Calculated properties

With DFT (r2SCAN), we obtain for an H that isn't a hydroxyl's at an O vacancy holding one H (charge 0; with one electron trapped on metals) in amorphous In-Ga-Zn oxide (In:Ga:Zn = 2:1:3) (remark: not checked against measurements; a learned potential made the glass; such forms are almost never the stable ones; most sites may ionize in a larger cell; some sites aren't minima in HSE06; some sites have a separate and much higher structure than the next lower charge's) an average isotropic ¹H hyperfine coupling constant over 10 sites of 52 MHz, a ¹H isotropic hyperfine coupling a_iso (lowest of 10 sites) of 2.0 MHz, a maximum isotropic hfc constant for ¹H (10 sites) of 131 MHz and a variability (1 SD) of the Fermi contact term of the ¹H hyperfine interaction across 10 sites of 43 MHz.

With DFT (r2SCAN), we obtain for an H atom (neighbours Ga at 1.74 Å (which has 4 O), Zn at 1.74 Å (3 O); nearest O at 2.52 and 2.54 Å) at an O vacancy holding one H (charge 0; as H on metal; the missing O was bonded to 2 Ga and 2 Zn; nearest metals Zn at 1.8 Å, Ga at 1.9 Å, Ga at 2.0 Å, Zn at 2.2 Å and Ga at 3.3 Å) in amorphous Ga-Zn oxide (Ga:Zn = 5:1) (remark: not checked against measurements; a learned potential made the glass; it may ionize in a larger cell; this form is never the stable one in HSE06) an A_iso(¹H) of 112 MHz, a weakest principal hyperfine coupling to the hydrogen-1 nucleus of 105 MHz, a middle eigenvalue of the ¹H hyperfine matrix (ordered by magnitude) of 108 MHz and a ¹H hyperfine coupling tensor principal component (largest in magnitude) of 121 MHz.

Calculations on an H atom (neighbours Ga at 1.57 Å (which has 4 O); nearest O at 2.29 and 2.64 Å) at an O vacancy with one H 3.7 Å away (charge 0; as H on metal; the missing O was bonded to 1 In and 2 Ga; the metals nearest to the vacant site are In at 1.7 Å, Ga at 1.8 Å, In at 2.7 Å, Ga at 2.8 Å and Ga at 3.2 Å) in amorphous In-Ga-Zn oxide (In:Ga:Zn = 1:2:1) with HSE06 on r2SCAN geometries (remark: not checked against measurements; a learned potential made the glass; it may ionize in a larger cell; this form is never the stable one in HSE06) yield an A_iso(¹H) of 14.7 MHz, a weakest principal hyperfine coupling to the hydrogen-1 nucleus of 13.6 MHz, a middle eigenvalue of the ¹H hyperfine matrix (ordered by magnitude) of 13.8 MHz and a ¹H hyperfine coupling tensor principal component (largest in magnitude) of 16.5 MHz.

With LAK on r2SCAN geometries, we obtain for an H that isn't a hydroxyl's at an O vacancy holding one H (charge 0; with one electron trapped on metals) in non-crystalline Ga-Zn oxide of metal composition Ga:Zn = 2:1 (remark: not checked against measurements; a learned potential made the glass; such forms are almost never the stable ones; some sites may ionize in a larger cell; some sites aren't minima in HSE06) an average isotropic ¹H hyperfine coupling constant over 26 sites of 54 MHz, a ¹H isotropic hyperfine coupling a_iso (lowest of 26 sites) of 1.0 MHz, a maximum isotropic hfc constant for ¹H (26 sites) of 159 MHz, a variability (1 SD) of the Fermi contact term of the ¹H hyperfine interaction across 26 sites of 50 MHz, an isotropic ¹H hyperfine constant averaged over the 3 sites coordinated by 1 Ga of 33 MHz and an isotropic ¹H hyperfine constant averaged over the 9 sites coordinated by 2 Ga of 65 MHz.

With HSE06 on r2SCAN geometries, we obtain for an H atom (neighbours Zn at 1.56 Å (which has 2 O), Zn at 1.99 Å (4 O); nearest O at 2.50 and 2.64 Å) at an O vacancy with one H 2.5 Å away (charge 0; as H on metal; the missing O was bonded to 1 Ga and 2 Zn; the metals nearest to the vacant site are Ga at 1.7 Å, Zn at 1.8 Å, Zn at 2.2 Å, Ga at 3.5 Å and Zn at 3.6 Å) in low-density a-InGaZnO₄ (ρ = 5.24 g/cm³) (remark: not checked against measurements; a learned potential made the glass; this form is never the stable one in HSE06) an A_iso(¹H) of 64.1 MHz, a weakest principal hyperfine coupling to the hydrogen-1 nucleus of 61.6 MHz, a middle eigenvalue of the ¹H hyperfine matrix (ordered by magnitude) of 62.1 MHz and a ¹H hyperfine coupling tensor principal component (largest in magnitude) of 68.8 MHz.

With LAK on r2SCAN geometries, we obtain for an H atom (neighbours Ga at 1.68 Å (which has 4 O), Zn at 1.93 Å (3 O); nearest O at 2.60 and 2.66 Å) at an O vacancy holding one H (charge 0; as H on metal; the missing O was bonded to 1 Ga and 3 Zn; nearest metals Ga at 2.0 Å, Zn at 2.0 Å, Zn at 2.5 Å, Zn at 2.5 Å and Zn at 2.8 Å) in amorphous Ga-Zn oxide (Ga:Zn = 1:2) (remark: not checked against measurements; a learned potential made the glass; this form is never the stable one in HSE06) an A_iso(¹H) of 45.4 MHz, a weakest principal hyperfine coupling to the hydrogen-1 nucleus of 42.2 MHz, a middle eigenvalue of the ¹H hyperfine matrix (ordered by magnitude) of 43.7 MHz and a ¹H hyperfine coupling tensor principal component (largest in magnitude) of 50.4 MHz.

Calculations on an H atom (neighbours In at 1.84 Å (which has 4 O), In at 2.05 Å (5 O), Ga at 2.19 Å (3 O); nearest O at 2.64 and 2.72 Å) at an O vacancy holding one H (charge 0; as H on metal; the missing O was bonded to 2 In and 2 Ga; nearest metals Ga at 1.8 Å, In at 2.0 Å, In at 2.3 Å, Ga at 2.5 Å and Ga at 3.7 Å) in amorphous In-Ga oxide (In:Ga = 1:2) with HSE06 on r2SCAN geometries (remark: not checked against measurements; a learned potential made the glass; it may ionize in a larger cell; this form is never the stable one in HSE06) yield an A_iso(¹H) of 62.8 MHz, a weakest principal hyperfine coupling to the hydrogen-1 nucleus of 54.3 MHz, a middle eigenvalue of the ¹H hyperfine matrix (ordered by magnitude) of 55.8 MHz and a ¹H hyperfine coupling tensor principal component (largest in magnitude) of 78.3 MHz.

With HSE06 on r2SCAN geometries, we obtain for an H atom (neighbours In at 1.89 Å (which has 4 O), In at 1.99 Å (5 O); nearest O at 2.59 and 2.83 Å) at an O vacancy holding one H (charge 0; as H on metal; the missing O was bonded to 2 In and 1 Ga; nearest metals Ga at 2.0 Å, In at 2.0 Å, In at 2.1 Å, In at 3.7 Å and Ga at 3.7 Å) in non-crystalline In-Ga oxide of metal composition In:Ga = 1:1 (remark: not checked against measurements; a learned potential made the glass; it may ionize in a larger cell; this form is never the stable one in HSE06) an A_iso(¹H) of 113 MHz, a weakest principal hyperfine coupling to the hydrogen-1 nucleus of 109 MHz, a middle eigenvalue of the ¹H hyperfine matrix (ordered by magnitude) of 110 MHz and a ¹H hyperfine coupling tensor principal component (largest in magnitude) of 121 MHz.

With HSE06 on r2SCAN geometries, we obtain for an H atom (neighbours Ga at 1.67 Å (which has 3 O), Ga at 1.79 Å (3 O); nearest O at 2.68 and 2.70 Å) at an O vacancy holding one H (charge 0; as H on metal; the missing O was bonded to 2 Ga and 1 Zn; nearest metals Ga at 1.9 Å, Ga at 2.0 Å, Zn at 3.4 Å, Ga at 3.7 Å and Ga at 3.7 Å) in non-crystalline Ga-Zn oxide of metal composition Ga:Zn = 1:1 (remark: not checked against measurements; a learned potential made the glass; this form is never the stable one in HSE06) an A_iso(¹H) of 3.4 MHz, a weakest principal hyperfine coupling to the hydrogen-1 nucleus of 2.1 MHz, a middle eigenvalue of the ¹H hyperfine matrix (ordered by magnitude) of 2.1 MHz and a ¹H hyperfine coupling tensor principal component (largest in magnitude) of 6.0 MHz.

With LAK on r2SCAN geometries, we obtain for an H that isn't a hydroxyl's at an O vacancy holding one H (charge 0; with one electron trapped on metals) in non-crystalline In-Zn oxide of metal composition In:Zn = 1:3 (remark: not checked against measurements; a learned potential made the glass; such forms are almost never the stable ones; most sites may ionize in a larger cell; some sites aren't minima in HSE06) an average isotropic ¹H hyperfine coupling constant over 4 sites of 68 MHz, a ¹H isotropic hyperfine coupling a_iso (lowest of 4 sites) of 7.0 MHz, a maximum isotropic hfc constant for ¹H (4 sites) of 155 MHz and a variability (1 SD) of the Fermi contact term of the ¹H hyperfine interaction across 4 sites of 72 MHz.

With DFT (r2SCAN), we obtain for an H atom (neighbours Zn at 1.62 Å (which has 3 O), Zn at 1.73 Å (3 O); nearest O at 2.55 and 2.76 Å) at an O vacancy holding one H (charge 0; as H on metal; the missing O was bonded to 4 Zn; nearest metals Zn at 1.8 Å, Zn at 1.9 Å, Zn at 2.1 Å, Zn at 2.4 Å and Zn at 3.6 Å) in non-crystalline Ga-Zn oxide of metal composition Ga:Zn = 1:5 (remark: not checked against measurements; a learned potential made the glass; this form is never the stable one in HSE06) an A_iso(¹H) of 3.5 MHz, a weakest principal hyperfine coupling to the hydrogen-1 nucleus of 2.3 MHz, a middle eigenvalue of the ¹H hyperfine matrix (ordered by magnitude) of 3.0 MHz and a ¹H hyperfine coupling tensor principal component (largest in magnitude) of 5.3 MHz.

Calculations on an H atom (neighbours Ga at 1.69 Å (which has 4 O), In at 1.91 Å (3 O); nearest O at 2.60 and 2.64 Å) at an O vacancy holding one H (charge 0; as H on metal; the missing O was bonded to 2 In and 1 Zn; nearest metals Zn at 1.9 Å, In at 1.9 Å, In at 2.9 Å, In at 2.9 Å and Ga at 3.2 Å) in amorphous In-Ga-Zn oxide (In:Ga:Zn = 4:2:3) with LAK on r2SCAN geometries (remark: not checked against measurements; a learned potential made the glass; this form is never the stable one in HSE06) yield an A_iso(¹H) of 136 MHz, a weakest principal hyperfine coupling to the hydrogen-1 nucleus of 130 MHz, a middle eigenvalue of the ¹H hyperfine matrix (ordered by magnitude) of 132 MHz and a ¹H hyperfine coupling tensor principal component (largest in magnitude) of 145 MHz.

Calculations on an H atom (neighbours Zn at 1.75 Å (which has 3 O), Zn at 1.80 Å (3 O); nearest O at 2.70 and 2.79 Å) at an O vacancy holding one H (charge 0; as H on metal; the missing O was bonded to 1 In and 3 Zn; nearest metals Zn at 1.9 Å, Zn at 2.2 Å, Zn at 2.2 Å, In at 2.7 Å and Zn at 3.1 Å) in non-crystalline In-Zn oxide of metal composition In:Zn = 1:5 with LAK on r2SCAN geometries (remark: not checked against measurements; a learned potential made the glass; it may ionize in a larger cell; this form is never the stable one in HSE06) yield an A_iso(¹H) of 21.7 MHz, a weakest principal hyperfine coupling to the hydrogen-1 nucleus of 19.9 MHz, a middle eigenvalue of the ¹H hyperfine matrix (ordered by magnitude) of 20.0 MHz and a ¹H hyperfine coupling tensor principal component (largest in magnitude) of 25.1 MHz.

Calculations on an H atom (neighbours Zn at 1.63 Å (which has 3 O), Zn at 1.77 Å (4 O); nearest O at 2.71 and 2.71 Å) at an O vacancy holding one H (charge 0; as H on metal; the missing O was bonded to 2 In and 2 Zn; nearest metals Zn at 2.0 Å, In at 2.1 Å, In at 2.1 Å, Zn at 3.2 Å and Zn at 3.5 Å) in amorphous In-Ga-Zn oxide (In:Ga:Zn = 5:1:3) with HSE06 on r2SCAN geometries (remark: not checked against measurements; a learned potential made the glass; it may ionize in a larger cell; this form is never the stable one in HSE06) yield an A_iso(¹H) of 56.5 MHz, a weakest principal hyperfine coupling to the hydrogen-1 nucleus of 54.0 MHz, a middle eigenvalue of the ¹H hyperfine matrix (ordered by magnitude) of 54.3 MHz and a ¹H hyperfine coupling tensor principal component (largest in magnitude) of 61.4 MHz.